{"formula": "Co1 P1 Sr1(001)", "sg": "P4/nmm", "case": "top layer Sr, then P", "xc": "r2SCAN+rVV10", "μ_loc (topmost Co atoms) [Bohr magnetons]": 0.57}
{"formula": "Cu1 La1 Mn1 Se3(001)", "sg": "P21/m", "case": "top layer Se, then MnSe", "xc": "r²SCAN", "μ_loc (topmost Mn atoms) [Bohr magnetons]": 4.40}